We ran r2SCAN+rVV10 on a neutral As vacancy in Ga4SbAs3 (space group P-43m) (As-rich) and found that its formation enthalpy is 3.19 eV. When the neutral sulfur vacancy in Cu4TiS4 (space group I-42m, #121) (S-rich) is calculated with DFT-r2SCAN, the formation enthalpy is 3.81 eV. When the neutral oxygen vacancy in In4Sn3O12 (space group P1, #1) (site 1a at 0.3 0.76 0.55, O-rich) is calculated with DFT-r2SCAN, the formation enthalpy is 3.57 eV. When the neutral molybdenum vacancy in ordered W0.25Mo0.75Se2 (space group P-6m2, #187) (site 1b at 0 0 0.5, Mo-rich) is calculated with r2SCAN+rVV10, the formation enthalpy is 6.02 eV. When a neutral Te vacancy in Bi2MnTe4 (space group R-3m) (site 6c at 0 0 0.13, Te-rich) is calculated with r2SCAN+rVV10, the formation enthalpy is 1.75 eV. When the neutral zinc vacancy in Sc2Mg2Cu2AuZn (space group P-4m2, #115) (Zn-rich) is calculated with DFT-r2SCAN, the formation enthalpy is 1.14 eV. We ran DFT-r2SCAN on the neutral sulfur vacancy in Ag2CuPS4 (space group I-4, #82) (S-rich) and found that its formation enthalpy is 1.45 eV. We ran DFT-r2SCAN on a neutral Nb vacancy in Nb5AlSb2 (space group I4/mcm) (site 4b at 0 0.5 0.25, Nb-rich) and found that its formation enthalpy is 1.09 eV. When the neutral phosphorus vacancy in γ-BaP2O6 (site 4e at 0.21 0.7 0.58, P-rich) is calculated with DFT-r2SCAN, the formation enthalpy is 10.32 eV. We ran DFT-r2SCAN on the neutral aluminum vacancy in tau4-FeAl3Si2 (space group Pbcn, #60) (site 8d at 0.14 0.37 0.14, Al-rich) and found that its formation enthalpy is 1.17 eV. We ran r2SCAN+U on a neutral Sr vacancy in tetragonal SrCrO3 (space group P4/mmm) (Sr-rich) (remark: Another defect let the crystal relax to a form that is 9 meV per atom lower, so the crystal may be unstable, though in a metal so small a gain may come from the sampling of k-points) and found that its formation enthalpy is 8.30 eV. We ran DFT-r2SCAN on the neutral nickel vacancy in Ca6Ni2Ag (space group Immm, #71) (site 4g at 0 0.12 0, Ni-rich) and found that its formation enthalpy is 0.25 eV. We ran r2SCAN+rVV10 on the neutral magnesium vacancy in Y2MgSe4 spinel (Mg-rich) and found that its formation enthalpy is 5.34 eV. We ran DFT-r2SCAN on the neutral sulfur vacancy in ordered BeSe0.5S0.5 (space group I-42d, #122) (S-rich) and found that its formation enthalpy is 5.49 eV. We ran DFT-r2SCAN on the neutral zinc vacancy in ZnInAlO4 (space group Cmcm, #63) (Zn-rich) and found that its formation enthalpy is 5.85 eV. When a neutral Si vacancy in ZrSiS (space group P4/nmm) (Si-rich) is calculated with DFT-r2SCAN, the formation enthalpy is 1.91 eV.